DFT results

Q: What does PET-MAD-S 1.6 (machine-learned potential) give for MgScPtAu (#216)?
A: The B0 is 100 GPa.

Task: estimate the HSE06 hybrid DFT result for ZrTiGe (I4/mmm).
Answer: B0 138 GPa

Q: What does r2SCAN meta-GGA give for LuGeS (#129)?
A: The B0 is 91 GPa.

Task: estimate the DFT-LDA result for CsAgTe (#187).
Answer: B0 34 GPa